DFT results

According to GGA-PBE, Pd₃AgSn (No. 160) has a bulk modulus of 101 GPa.